| Compound | Case | Functional | Remark | Result |
|---|---|---|---|---|
| reaction of the OH⁻ ion with SiH$_{2}$(GeH$_{3}$)-H (a cluster model of SiGe) in water that breaks the Si-H bond | microsolvated by 3 extra waters, 1 mol/L etchant, associative route | r²SCAN-D4/SMD//B3LYP-D4 | this method missed its lab check; in ωB97M-V/SMD it lies below a neighboring minimum, so is no barrier from that side | Gibbs free energy of TS3 (H transfer) relative to the separated reactants at 25 °C 39.5 kJ mol⁻¹ |
| the aqueous cleavage of the Si-N bond of Si(NH2)3-N(CH3)SiH3 (a cluster model of SiCN) by OH⁻ | 3 further explicit waters, etchant at 1 mol/L, associative path | ωB97M-V/SMD//B3LYP-D4 | this method missed its lab check; in ωB97M-V/SMD it lies below a neighboring minimum, so is no barrier from that side | Gibbs free energy of TS3 (H transfer) relative to the separated reactants at 25 °C 55.4 kJ mol⁻¹ |
| aqueous-phase Ge-O bond scission by H$_{3}$PO$_{4}$ in the SiGe oxide model cluster Ge(OH)$_{3}$-OSiH$_{3}$ | microsolvated by 3 extra waters, 1 mol/L etchant, associative route | PBE0-D3(BJ)/SMD//B3LYP-D4 | this method missed its lab check; in ωB97M-V/SMD it lies below a neighboring minimum, so is no barrier from that side | G(TS3, Ge-O breaking) − ΣG(isolated reactants) at 25 °C 34.8 kJ mol⁻¹ |
| cleavage of the Si–O bond in Si(OH)F$_{2}$-OH by aqueous HF | microsolvated by 3 extra waters, 1 mol/L etchant, associative route | DLPNO-CCSD(T)/CBS//B3LYP-D4 plus ωB97M-V/SMD solvation | this method missed its lab check; the vibrations don't confirm a saddle | G(TS3, Si-O breaking) − ΣG(isolated reactants) at 25 °C 21.9 kJ mol⁻¹ |
| the aqueous cleavage of the Si-N bond of Si(NH2)3-NH2 (a cluster model of silicon nitride) by OH⁻ | 3 further explicit waters, etchant at 1 mol/L, associative path | r²SCAN-D4/SMD//B3LYP-D4 | this method missed its lab check; in ωB97M-V/SMD it lies below a neighboring minimum, so is no barrier from that side | G$_{rel}$ of the 3rd TS (Si–N bond scission with H transfer, T = 25 °C, zero at isolated reactants) 22.5 kJ mol⁻¹ |
| aqueous cleavage of the Ga-O bond of Ga(OH)2(H2O)-OIn(OH)2(H2O) (a cluster model of an oxide of In, Ga, Zn or Sn, such as IGZO or ITO) by HF2⁻ | 1 M etchant, 3 more waters treated explicitly, bond from the metal to the incoming group forms first | LC-ωPBE-D3(BJ)/SMD//B3LYP-D4 | this method missed its lab check; no saddle was found, so a constrained structure stands in for it; includes the metal's uptake of water; the metal may hold too few waters; forms with a further bridge, which can be much lower, were left out | G(TS3, Ga-O breaking) − ΣG(isolated reactants) at 25 °C -26.2 kJ mol⁻¹ |
| the aqueous cleavage of the Si-N bond of Si(NH2)2F-NHSiH3 (a cluster model of silicon nitride) by HF with H3O⁺ | 3 further explicit waters, etchant at 1 mol/L, its parts already together, associative path | PBE0-D3(BJ)/SMD//B3LYP-D4 | this method missed its lab check; in ωB97M-V/SMD it lies below a neighboring minimum, so is no barrier from that side | Gibbs free energy of TS3 (H transfer) relative to the separated reactants at 25 °C -99.8 kJ mol⁻¹ |
| aqueous Si–N bond cleavage by F⁻ at a Si(NH$_{2}$)-NH corner site of the Si$_{4}$(NH)$_{6}$ cage model of silicon nitride (other corners H-terminated) | microsolvated by 3 extra waters, 1 mol/L etchant, associative route | LC-ωPBE-D3(BJ)/SMD//B3LYP-D4 | this method missed its lab check; in ωB97M-V/SMD it lies below a neighboring minimum, so is no barrier from that side | G(TS3, Si-N breaking) − ΣG(isolated reactants) at 25 °C 46.5 kJ mol⁻¹ |
| HF-mediated Si–O bond scission in the SiO$_{2}$ model cluster Si(OSiH$_{3}$)(OH)$_{2}$-OSiH$_{3}$ in water | 1 further explicit water, etchant at 1 mol/L, associative path | ωB97M-V/SMD//B3LYP-D4 | this method missed its lab check; in ωB97M-V/SMD it lies below a neighboring minimum, so is no barrier from that side | G(TS3, Si-O breaking) − ΣG(isolated reactants) at 25 °C 35.6 kJ mol⁻¹ |
| F⁻-mediated splitting of SiH(GeH$_{3}$)F-GeH$_{3}$ (SiGe model cluster) at its Si–Ge bond under aqueous conditions | microsolvated by 3 extra waters, 1 mol/L etchant, associative route | r²SCAN-D4/SMD//B3LYP-D4 | this method missed its lab check; no saddle was found, so a constrained structure stands in for it | G(TS3, Si-O forming) − G(separated reactants) at 25 °C 43.5 kJ mol⁻¹ |
| the aqueous cleavage of the Si-N bond of SiH(NH2)2-NHSiH3 (a cluster model of hydrogen-rich nitride or polysilazane) by water | 3 further explicit waters, in pure water, associative path | ωB97M-V/SMD//B3LYP-D4 | this method missed its lab check; in ωB97M-V/SMD it lies below a neighboring minimum, so is no barrier from that side | Gibbs free energy of TS3 (H transfer) relative to the separated reactants at 25 °C 19.9 kJ mol⁻¹ |
| the aqueous cleavage of the Ge-Ge bond of Ge(OH)2-Ge on an edge of a ten-atom cage cut from germanium and capped with H, as on a (100) face (a cluster model of germanium) by HF | 3 further explicit waters, etchant at 1 mol/L, associative path | LC-ωPBE-D3(BJ)/SMD//B3LYP-D4 | this method missed its lab check; in ωB97M-V/SMD it lies below a neighboring minimum, so is no barrier from that side | Gibbs free energy of TS3 (H transfer) relative to the separated reactants at 25 °C 143.2 kJ mol⁻¹; relative Gibbs energy of TS4 (hydrogen transfer, 25 °C, separated reactants taken as zero) 137.7 kJ mol⁻¹ |